formula, space group, system, theory, result
MgZn2As2, "P-3m1, trigonal", -, DFT-r2SCAN, shear elastic modulus 36 GPa; modulus of elasticity in tension 92 GPa
211 MAX phase Ti2AlC, -, -, DFT-r2SCAN, average volume per atom 13.9 Å3/atom
FeSb8(BF4)7F36, "Pm, monoclinic", -, r2SCAN+rVV10, average volume per atom 12.8 Å3/atom
ZrTiC2, "R-3m, rhombohedral", -, DFT (LDA), density 6.10 g cm⁻³; signed distance to the hull of all other phases (positive above) 65 meV/atom; N(EF) 0.15 per eV per atom
V4S5, "C2/m, monoclinic", -, DFT-HSE06, calculated direct band gap 1.02 eV
GdO, R-3m, -, r2SCAN+rVV10, calculated direct band gap 0.40 eV
CaSb2O6, P63/mcm, (0001) surface, DFT-r2SCAN, ionisation energy 5.60 eV
AlTaN2, "P63/mmc, hexagonal", "neutral N-site vacancy, N-rich growth conditions", DFT-r2SCAN, energy of formation 5.06 eV
IrIn3, I-4, -, DFT-r2SCAN, average volume per atom 20.9 Å3/atom
La4IrCd6Sn6, Im-3m, -, DFT-PBEsol, average volume per atom 24.2 Å3/atom
half-Heusler ScNiSb, F-43m, (100) surface, DFT-r2SCAN, "Ead (intact H2, r2SCAN) -0.79 eV"
Mg2Sc7InTiTe14Se2, R3m, -, DFT-r2SCAN, E_f -1.27 eV per atom